Simulation summary

With DFT-PBE, we obtain for B2 IrAl (space group Pm-3m) (at 4 GPa) an avg. Fermi velocity vF of 3.878 10⁵ m/s. With DFT-PBEsol, we obtain for Pd3Cu (space group Cmmm) (on the lattice of Ni3Cu) (remark: doubtful) an avg. Fermi velocity vF of 4.664 10⁵ m/s.